Calculated properties

| formula | functional | result |
|---|---|---|
| gas-phase abstraction Ta((CH3)3CN)(N(CH3)2)3 + CH3 → Ta(CH3C(CH2)(CH3)N)(N(CH3)2)3 + CH4 | ωB97X-D3(BJ) | net atomic charge of Ta in the first product by Hirshfeld partitioning 0.67 e; length of the new carbon–hydrogen bond in the second reaction product 1.10 Å; Mayer bond order of the new C-H bond in the second product 1.00; Hirshfeld atomic charge of C in the second reaction product -0.17 e |
| gas-phase abstraction TaH3Cp2 + Cl → TaH2Cp2 + HCl | ωB97X-D3(BJ) | net atomic charge of Ta in the first product by Hirshfeld partitioning 0.26 e; length of the new chlorine–hydrogen bond in the second reaction product 1.28 Å; Mayer bond order of the new Cl-H bond in the second product 0.99; Hirshfeld atomic charge of Cl in the second reaction product -0.13 e |